DFT results

Q: What does PBEsol+D3(BJ) give for AgZn3InS5 (space group P1) (under 1 GPa pressure)?
A: The computed band gap is 1.18 eV.

Task: estimate the GW (G0W0@r2SCAN) result for K2ZrF6 (space group P-31m).
Answer: computed band gap 11.20 eV

Task: estimate the OFR2 result for HfTiSb (space group P4/nmm).
Answer: computed band gap 0.00 eV

Q: What does TPSSh give for Ca4SeTe3 (space group Cmmm)?
A: The computed band gap is 2.20 eV.